First-principles data

Formula  Symmetry  Method  Density of states within about 0.2 eV of the Fermi level [states/eV per atom]  Spin polarisation near the Fermi level [%]  Largest spin moment on one atom [μB]
tetragonal Ti₂Au₃  P4/nmm, tetragonal  HSE  0.321  14.92  0.693